Na2PtIBr5 (P1)
functional: rVV10
G_Hill: 8.53 GPa
VRH-averaged elastic modulus E: 22.28 GPa
Γ-point frequency of the computational cell's topmost phonon branch: 208.3 cm-1
enthalpy of mixing ΔH_mix from the R-3 end members Na2PtI6 and Na2PtBr6: 1.336 meV per atom
νH: 0.306

GaAlB2N4 (Pm), +3% biaxial strain in the (010) plane, other dimensions held
functional: PET-OMat-S (machine-learned potential)
strain energy per atom: 29.79 meV per atom
avg. in-plane stress (+ = tension): 17.86 GPa

In3AlAs3Sb (Pmm2), pressurized to 0.5 GPa
functional: r2SCAN
lowest zone-center optical phonon frequency (negative if imaginary): 41.38 cm-1

In2Ga2As3P (R3m)
functional: r2SCAN
atomic volume: 25.3 A^3/atom